First-principles data

monoclinic hafnium oxide (P2_1/c, #14), S-Ta pair (S_O–Ta_Hf) by HSE06 (remark: a level of S_O–Ta_Hf may be missing) → metastable (+4/+3) thermodynamic transition level above the valence band edge 0.69 eV, metastable (+4/+3) thermodynamic transition level below the conduction band edge 4.99 eV, metastable (+3/+2) thermodynamic transition level above the valence band edge 2.22 eV, metastable (+3/+2) thermodynamic transition level below the conduction band edge 3.46 eV, metastable (+2/+1) thermodynamic transition level above the valence band edge 1.26 eV, metastable (+2/+1) thermodynamic transition level below the conduction band edge 4.42 eV
monoclinic ZrO2 (P21/c), C on O's site next to interstitial H by HSE06 (remark: C_O–H_i(+5) may not be converged) → metastable (+6/+5) thermodynamic transition level above the valence band edge 1.35 eV, metastable (+6/+5) thermodynamic transition level below the conduction band edge 3.86 eV, metastable (+5/+4) thermodynamic transition level above the valence band edge 2.77 eV, metastable (+5/+4) thermodynamic transition level below the conduction band edge 2.44 eV